| compound | case | theory | remark | result |
|---|---|---|---|---|
| ZnTe (F-43m) with 6.25% of the Zn atoms replaced by Cu (1.1×10²¹ cm⁻³) | periodic array of neutral dopants, at the undoped r2SCAN+rVV10 lattice, no spin-orbit coupling | HSE06 on r²SCAN geometries | not checked against measurements | change in VBM energy due to doping, with the host atom cores as reference 0.191 eV; retained spectral weight at the valence band maximum (VBM) 93 %; Cu character at the top of the valence band 7.7 %; shift of the conduction band minimum on doping, referenced to the host atomic cores 0.074 eV; retained spectral weight at the conduction band minimum (CBM) 98 %; Cu character at the bottom of the conduction band 1.2 % |
| GaSb (F-43m) with 6.25% of the Ga atoms replaced by C (1.1×10²¹ cm⁻³) | periodic array of neutral dopants, at the undoped r2SCAN+rVV10 lattice, no spin-orbit coupling | DFT (r2SCAN) | not checked against measurements; its carriers are neither clearly free nor bound | change in VBM energy due to doping, with the host atom cores as reference -0.071 eV; retained spectral weight at the valence band maximum (VBM) 93 %; C character at the top of the valence band 1.4 % |
| InGaZnO4 (R3m) containing 1.4×10²¹ cm⁻³ of As_Ga defects (11.1% of Ga sites) | crystal with Ga and Zn in separate layers, periodic array of neutral dopants, at the undoped r2SCAN lattice, site symmetry m, no spin-orbit coupling | HSE06 on r²SCAN geometries | not checked against measurements; another form is close in energy, and other methods may prefer it | change in VBM energy due to doping, with the host atom cores as reference -0.010 eV; retained spectral weight at the valence band maximum (VBM) 99 %; As character at the top of the valence band 0.1 % |
| germanium (space group Fd-3m) substitutionally doped with titanium to 3.4×10²⁰ atoms/cm³ (0.781 atomic percent) | periodic array of neutral dopants, at the undoped r2SCAN lattice, no spin-orbit coupling, conduction band edge taken at L | DFT (r2SCAN) | not checked against measurements | change in VBM energy due to doping, with the host atom cores as reference -0.075 eV; retained spectral weight at the valence band maximum (VBM) 92 %; Ti character at the top of the valence band 4.3 %; shift of the conduction band minimum on doping, referenced to the host atomic cores 0.035 eV; retained spectral weight at the conduction band minimum (CBM) 93 %; Ti character at the bottom of the conduction band 0.2 % |
| rutile GeO2 (P42/mnm) with Zr on 6.25% of the Ge sites (2.2×10²¹ cm⁻³) | periodic array of neutral dopants, at the undoped r2SCAN lattice, no spin-orbit coupling | DFT (r2SCAN) | not checked against measurements | change in VBM energy due to doping, with the host atom cores as reference -0.014 eV; retained spectral weight at the valence band maximum (VBM) 98 %; Zr character at the top of the valence band 0.1 %; shift of the conduction band minimum on doping, referenced to the host atomic cores 0.325 eV; retained spectral weight at the conduction band minimum (CBM) 88 %; Zr character at the bottom of the conduction band 0.6 % |
| AlAs (F-43m) with 6.25% of the As atoms replaced by S (1.4×10²¹ cm⁻³) | periodic array of neutral dopants, at the undoped r2SCAN lattice, no spin-orbit coupling | DFT (r2SCAN) | not checked against measurements | change in VBM energy due to doping, with the host atom cores as reference -0.106 eV; retained spectral weight at the valence band maximum (VBM) 93 %; S character at the top of the valence band 1.6 %; shift of the conduction band minimum on doping, referenced to the host atomic cores -0.070 eV; retained spectral weight at the conduction band minimum (CBM) 97 %; S character at the bottom of the conduction band 4.9 % |
| GaN:Zr (P63mc, [Zr] = 2.7×10²¹ cm⁻³, 6.25% of Ga sites) | periodic array of neutral dopants, at the undoped r2SCAN lattice, no spin-orbit coupling | LAK on r²SCAN geometries | not checked against measurements; dopant states pin the Fermi level, so the carrier count is an estimate | change in VBM energy due to doping, with the host atom cores as reference -0.123 eV; retained spectral weight at the valence band maximum (VBM) 84 %; Zr character at the top of the valence band 0.3 %; minority-minus-majority spin splitting of the valence band maximum (VBM) 0.002 eV; shift of the conduction band minimum on doping, referenced to the host atomic cores -0.017 eV; retained spectral weight at the conduction band minimum (CBM) 95 % |
| 2H-WSe2 (P63/mmc) doped on the Se site to S/(S + Se) = 6.25% (2.0×10²¹ cm⁻³) | bulk layered crystal, periodic array of neutral dopants, at the undoped r2SCAN+rVV10 lattice, no spin-orbit coupling | TASK on r²SCAN+rVV10 geometries | not checked against measurements | change in VBM energy due to doping, with the host atom cores as reference 0.016 eV; retained spectral weight at the valence band maximum (VBM) 100 %; S character at the top of the valence band 2.4 % |